DFT results

DFT (r2SCAN) predicts that triclinic Ca₂Sb₂O₆(O₂) (P-1, triclinic) has an E_hull of 119 meV per atom, an atomization energy per atom of 4.71 eV/atom, a density of 4.40 g/cm³ and a formation energy with SOC of -2.040 eV/atom. DFT (r2SCAN) gives ScIrZn2 (I4/mmm) a mean imaginary part of the interband dielectric function from 800 to 2500 nm of 3.3. DFT (r2SCAN) gives W2Ni3Ir4 (C2/m) a principal EFG component Vzz at the W site of -8.67 ×10²¹ V/m² and a W-site field-gradient asymmetry parameter of 0.89. DFT (r2SCAN) predicts that Mg3In6Ga2 (I4/mmm) has a ρλ along the worst axis of 31.6 ×10⁻¹⁶ Ω m². DFT (r2SCAN) predicts that Hf6ZnAs2 (P-62m) has a CIELAB lightness of 78, an a* of 0.00, a b* (CIELAB color) of 5 and a chroma C* of 5. r2SCAN+rVV10 predicts that tetragonal RbLiPa₂Te₅ (I4/mcm, tetragonal) has an average volume per atom of 32 Å3/atom. r2SCAN + spin-orbit coupling predicts that monoclinic silver diphosphide (P2₁/c, monoclinic) has a r2SCAN gap with SOC of 0.81 eV. DFT (r2SCAN) gives orthorhombic CuCoIrS₄ (Imma, orthorhombic) a n(S 3p) per atom summed over filled states of 4.5 and a DOS-weighted average of E − EF over occupied S 3p states of -4.18 eV. DFT (r2SCAN) predicts that tetragonal Sr₂Pt₄AgSi₃ (P-4m2, tetragonal) has a ⟨V_Bader⟩(Sr) of 17.0 Å³, a ⟨V_Bader⟩(Pt) of 24.6 Å³, a ⟨V_Bader⟩(Ag) of 17.8 Å³ and a ⟨V_Bader⟩(Si) of 13.6 Å³. DFT (r2SCAN) gives hexagonal Lu₂Ni₁₂P₇ (P-6, hexagonal) a partial DOS of Lu 5d states at EF per eV and Lu atom of 0.39, a partial DOS of Lu 4f states at EF per eV and Lu atom of 0.003, a partial DOS of Ni 3d states at EF per eV and Ni atom of 0.55 and a partial DOS of P 3p states at EF per eV and P atom of 0.28. DFT (r2SCAN) predicts that tetragonal HfTi₂Ta (P4/mmm, tetragonal) has a magnetic moment per atom of 0.0 μ_B/atom. DFT (r2SCAN) gives monoclinic Ba₂InSn₂ (C2/m, monoclinic) a ⟨V_Bader⟩(Ba) of 31.6 Å³, a ⟨V_Bader⟩(In) of 31.2 Å³ and a ⟨V_Bader⟩(Sn) of 42.8 Å³.